Relaxed structures from a DFT study of these cases:
- an O vacancy with added N near the interface of monoclinic HfO2(001) on amorphous SiO2
- an O vacancy near the interface of monoclinic HfO2(001) on amorphous SiO2

They can include metastable forms and reference structures, such as a clean host or a free molecule. Learned potentials proposed many of the starting structures, and made any amorphous part.

A periodic cell (Hf50NO177Si39, net moment 1 μB), relaxed in HSE06:
267
Lattice="11.4649 0 0 0.1224 11.5557 0 0 0 26.6217" pbc="T T T"
O 0.524 4.074 0.047
O 10.496 1.825 0.099
O 2.877 8.638 0.086
O 7.941 8.84 0.105
O 3.452 11.318 0.089
O 1.176 6.73 0.205
O 6.149 4.147 0.301
O 2.778 2.292 0.507
O 9.64 5.288 0.529
O 0.588 9.303 0.505
O 7.454 0.258 0.612
Hf 5.687 11.405 0.676
O 5.452 7.018 0.752
Hf 3.544 6.78 0.946
Hf 9.998 9.012 0.969
Hf 0.782 2.228 1.216
Hf 7.751 4.486 1.238
Hf 9.121 0.788 1.4
Hf 4.721 3.19 1.385
Hf 2.405 10.095 1.547
Hf 0.128 5.581 1.58
Hf 6.82 7.99 1.671
O 1.193 0.311 1.773
O 8.309 2.685 1.806
O 3.614 4.9 1.755
O 5.853 9.73 1.883
O 10.628 7.349 1.999
O 5.468 1.447 2.357
O 10.124 10.689 2.391
O 0.907 3.772 2.536
O 7.741 6.165 2.451
O 3.283 8.354 2.562
O 10.82 1.742 2.732
O 8.616 8.665 2.716
O 6.301 4.017 2.817
O 1.676 6.267 2.816
O 3.854 10.959 2.778
O 3.542 2.85 3.221
O 10.328 5.114 3.226
O 8.14 0.555 3.275
O 1.246 9.734 3.264
O 5.886 7.579 3.483
Hf 0.335 11.553 3.647
Hf 7.143 2.289 3.679
Hf 2.62 4.615 3.69
Hf 9.494 6.965 3.703
Hf 4.835 9.346 3.741
Hf 3.969 1.05 4.024
Hf 1.768 7.928 4.125
Hf 8.664 10.299 4.092
Hf 10.857 3.349 4.15
Hf 6.314 5.687 4.166
O 1.935 0.785 4.403
O 8.854 3.032 4.5
O 4.32 5.387 4.474
O 6.654 10.024 4.455
O 11.225 7.559 4.559
O 5.861 1.315 5.028
O 10.542 10.552 5.038
O 1.305 3.634 5.093
O 8.213 5.93 5.1
O 3.643 8.249 5.154
O 11.154 1.463 5.33
O 4.378 10.719 5.343
O 6.603 3.776 5.373
O 2.068 6.073 5.405
O 8.954 8.382 5.37
O 3.595 2.04 5.893
O 10.497 4.377 5.948
O 1.362 8.966 5.914
O 8.279 11.3 5.914
O 5.956 6.593 6.042
Hf 1.595 1.732 6.276
Hf 8.479 4.051 6.335
Hf 10.854 8.614 6.338
Hf 6.282 10.959 6.289
Hf 3.929 6.354 6.369
Hf 9.903 0.415 6.703
Hf 5.319 2.747 6.709
Hf 3.106 9.652 6.739
Hf 0.773 5.058 6.777
Hf 7.7 7.349 6.779
O 2.134 11.44 7.035
O 8.977 2.234 7.131
O 4.365 4.528 7.131
O 6.718 9.126 7.104
O 11.31 6.847 7.222
O 10.875 10.274 7.636
O 6.204 1.042 7.652
O 1.65 3.344 7.7
O 8.561 5.659 7.736
O 4 7.955 7.764
O 0.101 1.281 7.943
O 4.782 10.514 7.926
O 7.019 3.606 7.974
O 2.449 5.912 8.026
O 9.354 8.186 8.038
O 8.817 0.071 8.506
O 4.274 2.423 8.524
O 2.006 9.296 8.5
O 11.171 4.7 8.605
O 6.66 7.035 8.674
Hf 7.911 1.869 8.894
Hf 5.665 8.805 8.934
Hf 1.085 11.106 8.869
Hf 3.316 4.197 8.961
Hf 10.232 6.496 9.059
Hf 4.696 0.595 9.276
Hf 0.153 2.883 9.365
Hf 7.096 5.207 9.413
Hf 2.485 7.548 9.443
Hf 9.372 9.831 9.352
O 2.703 0.254 9.658
O 7.388 9.528 9.734
O 9.633 2.415 9.875
O 5.074 4.877 9.854
O 0.524 7.111 9.907
O 6.582 0.844 10.249
O 11.249 10.126 10.194
O 2.014 3.165 10.297
O 9 5.293 10.296
O 4.429 7.723 10.395
O 0.463 0.982 10.541
O 7.322 3.296 10.523
O 5.131 10.224 10.506
O 2.799 5.588 10.618
O 9.7 7.885 10.761
O 4.315 1.62 11.061
O 2.113 8.826 11.1
O 8.964 10.953 11.129
O 11.249 3.858 11.248
Hf 2.317 1.206 11.518
N 6.76 6.149 11.537
Hf 9.211 3.645 11.565
Hf 4.654 5.909 11.621
Hf 7.049 10.483 11.588
Hf 0.122 8.248 11.705
Hf 6.122 2.21 11.786
Hf 10.748 11.536 11.827
Hf 3.851 9.46 11.899
Hf 1.534 4.58 12.029
O 3.011 11.13 12.332
O 7.5 8.794 12.401
O 5.004 3.869 12.488
Hf 8.46 7.117 12.485
O 1.456 6.848 12.55
O 11.005 9.834 12.697
O 9.635 1.645 12.797
O 2.539 2.888 12.84
O 7.196 0.689 12.868
O 7.621 3.086 13.027
O 3.975 7.701 13.002
O 0.69 0.648 13.147
O 9.351 4.992 13.056
O 5.447 10.525 13.074
O 10.526 7.096 13.242
O 3.265 5.376 13.274
Si 3.988 3.118 13.543
O 4.778 1.615 13.595
Si 8.246 1.717 13.635
Si 2.691 6.87 13.589
O 0.458 4.764 13.658
Si 10.585 5.582 13.954
Si 5.029 0.066 14.226
O 1.586 9.813 14.266
O 8.134 6.974 14.448
Si 0.818 11.278 14.46
O 10.775 11.024 15.048
O 3.883 3.519 15.059
O 2.263 7.392 15.06
O 3.913 11.073 15.062
O 8.187 1.694 15.258
O 6.133 0.255 15.377
O 10.385 5.351 15.55
Si 1.604 8.797 15.541
O 1.5 0.393 15.719
O 8.958 9.152 15.676
Si 8.267 7.682 15.865
O 11.532 8.673 16.002
Si 10.368 9.814 16.055
Si 6.885 1.392 16.225
Si 2.898 11.123 16.297
O 5.989 2.74 16.433
Si 4.596 3.581 16.492
O 6.8 7.824 16.494
O 2.477 9.588 16.665
O 4.772 5.154 16.786
O 9.093 6.902 17.046
Si 10.29 5.825 17.091
O 3.523 2.961 17.517
O 0.218 6.512 17.541
O 10.31 10.42 17.533
O 3.404 0.319 17.565
O 7.208 0.784 17.686
O 4.584 7.708 17.684
Si 6.086 8.326 17.83
O 6.317 9.913 17.877
Si 4.228 6.144 17.951
O 2.658 5.978 18.178
O 10.05 4.676 18.25
Si 3.075 1.684 18.379
O 1.504 1.696 18.72
Si 7.041 11.095 18.71
Si 1.228 6.374 18.784
Si 10.081 10.626 19.102
O 6.648 7.737 19.244
O 5.029 5.656 19.262
O 8.478 10.702 19.362
O 10.73 0.413 19.536
O 1.337 7.754 19.595
O 3.982 1.721 19.695
Si 10.737 4.4 19.725
O 0.663 5.226 19.767
Si 0.408 1.486 19.897
O 10.758 9.409 19.932
O 5.968 11.398 19.873
O 11.071 2.865 20.044
Si 6.159 6.45 20.084
O 7.407 5.483 20.349
Si 0.742 8.937 20.491
O 1.831 10.146 20.459
Si 4.835 0.789 20.69
O 9.808 4.872 20.963
O 1.222 1.016 21.238
O 5.848 1.725 21.514
O 5.46 6.829 21.503
Si 8.34 5.022 21.581
Si 2.222 11.241 21.602
O 3.827 11.542 21.565
O 5.23 4.2 21.989
O 0.575 8.477 22.039
O 7.754 3.601 22.159
Si 6.253 3.007 22.379
Si 5.03 5.698 22.576
O 8.3 6.189 22.724
O 1.738 10.596 23.03
O 3.535 5.82 23.106
Si 0.761 9.323 23.403
O 6.057 2.477 23.905
O 5.995 5.827 23.867
O 10.788 9.804 23.937
Si 7.384 6.601 24.011
O 10.136 0.686 24.325
O 7.105 8.162 24.263
O 11.237 2.97 24.412
O 1.693 4.679 24.356
O 8.288 10.395 24.483
O 3.53 1.42 24.584
Si 3.204 5.166 24.558
O 1.337 8.394 24.591
O 10.69 5.479 24.756
Si 9.814 10.75 24.791
Si 4.801 2.425 24.897
O 4.123 3.878 24.924
Si 0.321 4.346 25.061
Si 11.095 1.598 25.203
O 8.131 6.023 25.333
Si 7.277 9.413 25.293
O 1.131 1.065 25.671
O 3.441 6.206 25.71
O 5.949 10.202 25.71
Si 9.679 6.202 25.782
Si 2.765 1.087 25.977
O 10.139 7.707 26.006
Si 1.38 8.209 26.189
O 5.203 1.824 26.367
O 9.975 10.75 26.407

A periodic cell (Hf50NO177Si39, charge -1), relaxed in HSE06:
267
Lattice="11.4649 0 0 0.1224 11.5557 0 0 0 26.6217" pbc="T T T"
O 10.503 1.828 0.107
O 0.526 4.082 0.054
O 2.874 8.645 0.09
O 7.939 8.839 0.101
O 3.458 11.326 0.09
O 1.171 6.736 0.204
O 6.165 4.155 0.305
O 2.778 2.301 0.507
O 9.637 5.298 0.519
O 0.586 9.311 0.512
O 7.458 0.264 0.612
Hf 5.69 11.413 0.693
O 5.444 7.028 0.754
Hf 3.537 6.786 0.964
Hf 9.996 9.018 0.978
Hf 0.785 2.235 1.23
Hf 7.762 4.488 1.252
Hf 9.123 0.793 1.413
Hf 4.735 3.197 1.398
Hf 0.129 5.588 1.591
Hf 2.41 10.103 1.557
Hf 6.818 7.991 1.676
O 1.2 0.32 1.776
O 8.322 2.69 1.814
O 3.623 4.901 1.753
O 5.861 9.737 1.884
O 10.627 7.353 1.998
O 5.474 1.447 2.356
O 10.129 10.691 2.392
O 0.91 3.779 2.542
O 7.743 6.17 2.454
O 3.288 8.361 2.562
O 10.825 1.746 2.739
O 8.617 8.669 2.711
O 6.306 4.014 2.821
O 1.689 6.274 2.804
O 3.864 10.966 2.779
O 3.55 2.856 3.224
O 10.328 5.118 3.224
O 8.144 0.56 3.276
O 1.252 9.742 3.265
O 5.887 7.585 3.48
Hf 0.22 0.006 3.661
Hf 7.154 2.297 3.7
Hf 2.623 4.62 3.699
Hf 9.495 6.974 3.714
Hf 4.842 9.355 3.75
Hf 3.977 1.058 4.04
Hf 1.773 7.934 4.133
Hf 8.669 10.302 4.103
Hf 10.857 3.355 4.171
Hf 6.319 5.691 4.177
O 1.944 0.789 4.406
O 8.859 3.036 4.515
O 4.325 5.39 4.468
O 6.66 10.03 4.455
O 11.231 7.561 4.555
O 5.871 1.326 5.031
O 10.55 10.562 5.037
O 1.313 3.641 5.096
O 8.22 5.937 5.105
O 3.647 8.259 5.149
O 11.166 1.471 5.334
O 4.388 10.727 5.345
O 6.611 3.791 5.379
O 2.074 6.081 5.395
O 8.963 8.393 5.358
O 3.605 2.045 5.899
O 1.367 8.974 5.909
O 8.286 11.312 5.909
O 10.502 4.385 5.954
O 5.956 6.605 6.026
Hf 1.606 1.738 6.292
Hf 10.856 8.621 6.344
Hf 6.289 10.964 6.301
Hf 8.476 4.066 6.373
Hf 3.933 6.358 6.374
Hf 9.908 0.424 6.719
Hf 5.336 2.764 6.736
Hf 3.111 9.653 6.75
Hf 0.781 5.065 6.788
Hf 7.7 7.348 6.793
O 2.146 11.445 7.038
O 8.999 2.246 7.139
O 4.367 4.535 7.131
O 6.733 9.141 7.105
O 11.326 6.858 7.22
O 10.887 10.281 7.631
O 6.21 1.041 7.655
O 1.659 3.347 7.701
O 8.589 5.676 7.747
O 4.004 7.957 7.75
O 0.114 1.282 7.948
O 4.787 10.514 7.929
O 7.028 3.607 7.979
O 2.451 5.918 8.014
O 9.362 8.201 8.018
O 8.816 0.073 8.5
O 4.282 2.428 8.535
O 2.009 9.296 8.496
O 11.187 4.705 8.607
O 6.648 7.04 8.626
Hf 7.916 1.888 8.905
Hf 5.666 8.803 8.945
Hf 1.093 11.104 8.877
Hf 3.317 4.211 8.975
Hf 10.232 6.504 9.058
Hf 4.708 0.596 9.287
Hf 0.162 2.889 9.379
Hf 9.369 9.83 9.358
Hf 7.086 5.274 9.543
Hf 2.484 7.538 9.461
O 2.713 0.248 9.663
O 7.392 9.508 9.753
O 9.653 2.411 9.879
O 5.077 4.867 9.854
O 0.519 7.108 9.918
O 6.589 0.849 10.247
O 11.245 10.135 10.188
O 2.032 3.162 10.297
O 9.051 5.305 10.328
O 4.4 7.759 10.371
O 0.477 0.981 10.545
O 7.351 3.276 10.524
O 5.144 10.234 10.514
O 2.799 5.602 10.598
O 9.686 7.901 10.723
O 4.324 1.614 11.069
O 2.093 8.84 11.099
O 8.967 10.973 11.119
O 11.272 3.847 11.258
Hf 2.327 1.206 11.524
N 6.752 6.145 11.478
Hf 9.225 3.648 11.577
Hf 4.779 5.919 11.622
Hf 7.062 10.468 11.611
Hf 0.099 8.236 11.711
Hf 6.136 2.213 11.789
Hf 10.751 11.538 11.821
Hf 3.841 9.456 11.883
Hf 1.57 4.598 12.023
O 3.013 11.133 12.344
Hf 8.368 7.061 12.415
O 5.011 3.844 12.5
O 7.584 8.841 12.464
O 1.472 6.863 12.55
O 11.016 9.843 12.698
O 9.64 1.632 12.812
O 2.539 2.884 12.844
O 7.195 0.68 12.88
O 7.623 3.075 13.04
O 3.995 7.724 13.007
O 9.372 4.949 13.082
O 5.443 10.51 13.083
O 0.684 0.65 13.157
O 10.509 7.082 13.205
O 3.285 5.378 13.282
Si 3.989 3.108 13.542
O 4.768 1.599 13.608
Si 8.248 1.706 13.64
Si 2.719 6.871 13.574
O 0.488 4.783 13.653
Si 10.602 5.587 13.933
Si 5.019 0.053 14.227
O 1.589 9.811 14.269
O 8.074 6.909 14.411
Si 0.807 11.267 14.458
O 3.882 3.506 15.062
O 2.288 7.39 15.055
O 10.769 11 15.059
O 3.91 11.059 15.077
O 8.185 1.679 15.267
O 6.121 0.244 15.386
O 10.419 5.369 15.539
Si 1.608 8.782 15.529
O 8.956 9.095 15.626
O 1.486 0.384 15.723
Si 8.23 7.639 15.808
O 11.533 8.636 15.975
Si 10.355 9.763 16.026
Si 6.879 1.38 16.224
Si 2.881 11.111 16.296
O 5.988 2.731 16.447
Si 4.594 3.571 16.489
O 6.773 7.834 16.46
O 2.456 9.578 16.672
O 4.766 5.145 16.794
O 9.032 6.858 17.015
Si 10.263 5.822 17.074
O 3.52 2.956 17.517
O 10.27 10.338 17.52
O 3.383 0.306 17.572
O 0.157 6.542 17.58
O 7.202 0.772 17.69
O 4.566 7.701 17.674
Si 6.072 8.314 17.806
Si 4.198 6.14 17.939
O 6.301 9.901 17.886
O 2.622 5.981 18.145
O 10.035 4.652 18.223
Si 3.064 1.679 18.371
O 1.492 1.708 18.711
Si 7.032 11.083 18.71
Si 1.201 6.362 18.784
Si 10.068 10.59 19.082
O 6.636 7.71 19.216
O 4.973 5.66 19.271
O 8.469 10.686 19.365
O 10.731 0.382 19.483
O 1.33 7.719 19.631
O 3.967 1.716 19.692
Si 10.715 4.376 19.697
O 0.652 5.185 19.746
Si 0.386 1.468 19.87
O 10.75 9.39 19.936
O 5.963 11.397 19.878
O 11.029 2.836 20.026
Si 6.13 6.439 20.069
O 7.371 5.459 20.328
Si 0.731 8.918 20.5
O 1.823 10.125 20.459
Si 4.822 0.787 20.686
O 9.784 4.864 20.93
O 1.196 0.998 21.215
O 5.826 1.729 21.514
O 5.453 6.831 21.497
Si 8.32 5.019 21.557
Si 2.207 11.232 21.591
O 3.811 11.538 21.558
O 5.219 4.205 21.997
O 0.56 8.474 22.052
O 7.742 3.6 22.15
Si 6.241 3.009 22.379
Si 5.026 5.707 22.579
O 8.288 6.199 22.688
O 1.726 10.599 23.024
O 3.535 5.835 23.116
Si 0.751 9.328 23.411
O 6.057 2.477 23.904
O 6 5.842 23.86
O 10.778 9.814 23.936
Si 7.391 6.617 23.991
O 7.11 8.178 24.249
O 10.136 0.696 24.332
O 11.236 2.976 24.421
O 1.702 4.67 24.362
O 8.284 10.408 24.486
O 3.532 1.433 24.589
Si 3.208 5.175 24.569
O 1.333 8.407 24.598
O 10.707 5.492 24.756
Si 9.81 10.76 24.798
Si 4.805 2.434 24.905
O 4.139 3.892 24.922
Si 0.327 4.351 25.07
Si 11.099 1.603 25.212
O 8.149 6.036 25.299
Si 7.274 9.421 25.295
O 1.135 1.064 25.665
O 3.436 6.215 25.719
O 5.948 10.21 25.713
Si 9.688 6.214 25.776
Si 2.767 1.095 25.983
O 10.144 7.72 26.002
Si 1.376 8.217 26.198
O 5.209 1.836 26.371
O 9.975 10.755 26.41
